Computed values

We ran LAK on r²SCAN geometries on an O atom (bonded to 1 In and 2 Ga; to 1 In, 2 Ga and 1 Zn without the defect; 3.80 Å from the defect) at an O vacancy (charge +2; the missing O was bonded to 2 In and 2 Zn; nearest metals Zn at 1.6 Å, Zn at 1.9 Å, In at 2.5 Å, In at 2.6 Å and Ga at 3.0 Å) in InGaZnO4 quenched into the amorphous state at 270 K ps⁻¹ (remark: such values missed their lab check; a learned potential made the glass; includes a lasting rearrangement of the glass) and found that its oxygen-17 quadrupolar coupling C_Q is 3.82 MHz.